First-principles data

When a gadolinium dopant on a silicon site in 3C-SiC (defect charge -1, concentration 1e20 cm⁻³, carrier-phonon scattering not included) is calculated with PBEsol (partly with r2SCAN force constants) + T-matrix and Boltzmann transport (remark: the same calculation in r2SCAN missed its lab check on dopants that give free carriers; the defect's scattering is probably a little low; from a small supercell, whose images affect the defect strongly), the κ$_L$ at 200 K is 191 W m-1 K-1, the κ$_L$ at 400 K is 133 W m-1 K-1 and the κ$_L$ at 600 K is 101 W m-1 K-1.